Simulation summary

- Ni6 O8 Ti1 (Fm-3m): r²SCAN+U+rVV10 highest magnetic moment on any atom 1.66 μ_B, saturation magnetisation μ_0M_s 0.00 T, energy of the lowest non-ferromagnetic order relative to the ferromagnetic state -105 meV per magnetic atom
- Zn2AuInTe4 (I-4): r²SCAN's bands fitted to HSE06's (with spin-orbit coupling) E<sub>CBM</sub> − E<sub>VBM</sub> of the bands used (HSE06+SOC) 0.73 eV
- Se4 Tl3 V1 (Pnma): r2SCAN compression modulus 15 GPa
- As1 Bi1 Cs3 In1 (Ima2), temperature: 300: Boltzmann equation in PET-MAD, on a structure that the potential relaxed and DFT didn't relative coherence contribution to the lattice thermal conductivity at room temperature (BTE, machine-learned potential) 37.37 %, fraction of the scattering of heat-carrying phonons arising from four-phonon (4ph) processes at room temperature in a Boltzmann transport calculation with a machine learning interatomic potential (MLIP) 17.5 %, κ-weighted median phonon MFP (MLIP, BTE, 300 K) 2.7 nm, lattice thermal conductivity along the a axis at room temperature from the Boltzmann transport equation with a machine learning interatomic potential 0.31 W/(m K), b-axis lattice thermal conductivity at room temperature (machine-learned interatomic potential, phonon BTE) 0.13 W/(m K), c-axis lattice thermal conductivity at room temperature from the Boltzmann transport equation with a machine-learned potential 0.15 W/(m K)